DFT results

## ZnBi2O6 in P-31m
vdW-DF2 results
average DOS within approximately ±0.2 eV of the Fermi level: 0.321 states/eV per atom